| formula | system | method | remark | formation energy (reference species: Ru(s), CH₄(g), H₂(g)) [eV] |
|---|---|---|---|---|
| Ru(PhEt) adsorbed on Ru(10-15) | PhEt: ethylbenzene | r2SCAN+rVV10//rev-vdW-DF2 | the same calculation in rev-vdW-DF2 missed its lab check | 5.56 |